Compound, Space group, System, Functional, Remark, Result
tetragonal B4BaOs4, P42/n, gap: HSE06, "Meep, on r2SCAN", -, mask's difference in best focus between two pitches 6.7 nm; contrast of the mask's dense lines 96.0 %
orthorhombic BiCs4FeO6, Pmmn, -, r2SCAN+U, -, largest atomic moment 3.69 μB; magnetisation 0.00 T; lead of parallel spins over the best other order -6 meV per magnetic atom
HfZn, Pm-3m, -, r2SCAN meta-GGA, -, theoretical band gap 0.0 eV
V-phase AlSc2Si2, -, spin-orbit: if heavy, r2SCAN meta-GGA, -, "resistivity at 300 K of a square wire 8 nm wide in r2SCAN, with any correction for spin-orbit coupling 45.3 μΩ cm"
Li2BaW2O8, P21/c, (110) surface, r2SCAN meta-GGA, -, surface energy 0.4 J/m2
Ba2CoB6O12, R-3, -, r2SCAN+U, the magnetic order is undecided, net moment 0.1 μB/atom
cubic AgLiMgSi(110) surface, F-43m, -, r2SCAN+rVV10, -, work function 3.5 eV
rhombohedral O2S2Sc3, R-3m, -, r2SCAN meta-GGA, -, volume 15 Å³/atom
tetragonal Ag2GeSe4Zn, I-4, temperature: 300, Boltzmann equation in r2SCAN, -, "mean lattice thermal conductivity at 300 K by the Boltzmann equation in r2SCAN 0.56 W/(m K); lattice thermal conductivity in its worst direction at 300 K by the Boltzmann equation in r2SCAN 0.49 W/(m K); ratio of the best direction's lattice thermal conductivity to the worst's at 300 K by the Boltzmann equation in r2SCAN 1.22; mean width of the phonons, as a share of their frequency, at 300 K by the Boltzmann equation in r2SCAN 5.91 %; share of the lattice thermal conductivity that is tunnelling between modes at 300 K by the Boltzmann equation in r2SCAN 23.62 %"
orthorhombic AlSe2Te4Y3, Cmc21, "temperature: 900, bands: hse06, carriers: holes, doping: 19", "derived from AMSET without the carriers' screening of phonons (r2SCAN's bands fitted to HSE06's, with spin-orbit coupling), and from the phonons' Boltzmann equation (r2SCAN+rVV10)", -, peak figure of merit with holes at 900 K for the lattice scaled from 300 K 0.63
Cs2Cl, P4/mmm, -, vdW-DF3-opt2, -, volume 60 Å³/atom
C49 zirconium disilicide, -, -, "r2SCAN, harmonic", -, "lowest optical phonon at Γ (negative if imaginary) by r2SCAN 155 cm⁻¹; highest phonon at Γ without the LO shift by r2SCAN 452 cm⁻¹; lowest phonon among the waves that double the cell (negative if imaginary) by r2SCAN 99 cm⁻¹; most imaginary phonon (negative, or 0 if there is none) by r2SCAN 0 cm⁻¹; top of the phonon spectrum by r2SCAN 455 cm⁻¹; mean phonon frequency by r2SCAN 257 cm⁻¹"